r2SCAN+rVV10 predicts that the etch step (*O)SiF3 + HCOOH(g) → *OH + SiF3(OCHO)(g) (HCOOH breaking the last Si-O back bond; once the site has reacted with 2 HF) on hydroxylated α-cristobalite SiO₂(101) (4.9 OH/nm², single silanols) (simulation cell of 1.63 nm²) (remark: not checked against measurements) has a ΔE_ads prior to reaction (< 0 when bound) of -0.78 eV, a relative energy of the separated products (separated reactants = 0) of 0.54 eV, an overall reaction energy at the best site identified (reactants and products both separated) of 0.45 eV, a reaction energy before product desorption (relative to isolated reactants) of -0.18 eV and an E_des of the gaseous product of 0.72 eV. HSE06-D3(BJ)//r2SCAN+rVV10 with a ωB97M-V cluster correction gives the reaction N-H* + GeMe4 → N-GeMe3* + CH4 (first ligand exchange) on β-Si3N4(0001) with 6.0 NH2 and 6.0 NH per nm² (1.50 nm² cell) (remark: not checked against measurements) a ΔE_ads of the pre-reaction complex (negative when bound) of -0.48 eV, a ΔE from infinitely separated reactants to infinitely separated products of -0.70 eV, a reaction energy ΔE_r before product desorption, referenced to the separated reactants of -0.85 eV and a ΔE_des (gaseous product) of 0.15 eV. rev-vdW-DF2//r2SCAN+rVV10 gives the etch step I2(g) → I (on a further Si) + I (on a further Si), with the surface's Si-Si parted, and Si-H formed (the first reaction of I2 near the Si-Si back bond of (*Si)(*SiH)2SiI) on Si(110):H (1 H per top Si) (simulation cell of 1.25 nm²) (remark: not checked against measurements) a ΔE_ads prior to reaction (< 0 when bound) of -0.50 eV and a ΔE (separated reactants → product) of 0.68 eV. r2SCAN+rVV10 gives the etch step (*Ge)2(*GeH)Ge• + CF3I(g) → (*Ge)2(*GeH)GeI + CF3(g) (the dangling bond taking I from CF3I) on Ge(100)-(2×1), with one H on each dimer atom (1.28 nm² cell) (remark: not checked against measurements) a ΔE_ads prior to reaction (< 0 when bound) of -0.49 eV, a relative energy of the separated products (separated reactants = 0) of -0.43 eV, a reaction energy before product desorption (relative to isolated reactants) of -0.56 eV and an E_des of the gaseous product of 0.13 eV.